DFT results

crystal & space group & case & theory & remark & result & measured \\
\hline
SrAl2GeO6 & #63 & temperature: 300 & Boltzmann equation in r2SCAN & - & direction-averaged lattice contribution to the thermal conductivity at 300 K from Boltzmann transport theory at the r2SCAN level 12.97 W/m·K & - \\
SmOs3B2 & #191 & - & r²SCAN & 4f moments left out & magnetization M 0.00 μB/atom & - \\
Ca2TlGa & #225 & - & GGA-PBE & - & magnetization M 0.00 μB/atom & - \\
La3MgN & #221 & - & r²SCAN & the magnetic order is undecided & magnetization M 0.00 μB/atom & - \\
AgCd2AlSe4 & I-42m & - & r2SCAN+rVV10 & - & calculated Kane energy E_P of the lowest direct interband transition 2.66 eV & - \\
Cs2PbSe2 & #72 & - & r2SCAN with spin-orbit coupling & - & r2SCAN spin splitting at the conduction band minimum 0.000 meV; spin splitting at the top of the valence band with the r2SCAN meta-GGA 0.000 meV; α_R (CBM, r2SCAN) 0.00 eV Å; α_R (VBM, r2SCAN) 0.00 eV Å; valley splitting energy at the top of the valence band with the r2SCAN meta-GGA 0.000 meV & - \\
BaMnSbF & P4/nmm & - & r²SCAN & - & effective mass of electrons 2.11 m0 & - \\
AgPbMgF5 & #60 & - & r²SCAN & - & electronic dielectric constant 3.09; lowest zone-centre optical mode frequency 19 1/cm; top of the phonon spectrum at Γ with the LO–TO correction applied 545 1/cm; Pekar factor 1/ε_∞ − 1/ε_0 0.282 & - \\
LaCdAsI2 & R3m & - & r2SCAN+rVV10 & - & magnetization M 0.00 μB/atom & - \\
TlBiSb & #194 & - & r2SCAN+rVV10 & - & volume 29.9 Å^3/atom & - \\
tetradymite-type Bi2TeSe2 & - & - & r²SCAN & - & electronic dielectric constant 18.81 & - \\
BiSbOS2 & #11 & - & r2SCAN+rVV10, averaged at 300 K & - & direction-averaged hole mass 0.22 m0 & - \\
potassium azide (KN3) & #166 & - & r2SCAN, of the electrons alone, at long wavelengths & - & index of refraction 1.590; refractive index anisotropy (Δn) 0.465 & KN3 (I4/mcm): size of the birefringence 0.14 (at 589 nm, approximate value) \\
Na4BN2(N3) & #10 & - & r²SCAN & - & magnetization M 0.00 μB/atom & - \\
NdIrSi3 & #107 & - & GGA-PBEsol & - & full-QHA α_V/3 at 300 K (PBEsol) 8.6 10⁻⁶/K & - \\
Sr2SiP4 & I-42d & - & r²SCAN & - & effective mass of electrons 0.89 m0 & - \\